Simulation summary

Calculations on wurtzite ZnS in P63mc (started as wurtzite) with vdW-DF-cx yield a total-energy difference E − E_P63mc of -0.34 meV per atom.